Formula & Symmetry & Method & Remark & Result \\
\hline
tetragonal BaLa3As3S & P4/mmm & DFT-r2SCAN & - & atomic volume 30.6 Å^3/atom \\
triclinic CaPbSb2O8 & P-1 & DFT-r2SCAN & - & crystal density 6.67 g/cm³; energy above the convex hull of competing phases 49 meV atom⁻¹; energy of cohesion 4.47 eV atom⁻¹ \\
YMo2N5 & C2/c & DFT-r2SCAN & - & atomic volume 10.8 Å^3/atom \\
rhombohedral Cr6Ga2GeCN2 & R-3m & PBEsol+DMFT at 600 K with a fixed double counting, paramagnetic & - & band gap of the paramagnetic state from DMFT 0.0 eV; DMFT local moment μ_loc (instantaneous) 3.84 μ_B; long-lived local magnetic moment (DMFT) 3.60 μ_B \\
rhombohedral Ta4Ge & R-3m & DFT-r2SCAN & - & E_f 0.00 eV atom⁻¹ \\
cubic LiCuFe3Se4 (1 0 0) & P-43m & DFT-r2SCAN & - & surface formation energy 0.55 J m-2 \\
tetragonal InTi4N5 & I4/m & DFT-r2SCAN & - & magnetic moment 0.00 μ_B/atom \\
hexagonal Sc2MoO5 & P63/mmc & DFT-r2SCAN & the magnetic order is undecided & maximum on-site magnetic moment 0.46 μ_B; magnetization 0.12 T; magnitude of the spin polarization at the Fermi level 81 %; ferromagnetic stabilization energy relative to the lowest competing magnetic order 0.0 meV per magnetic atom \\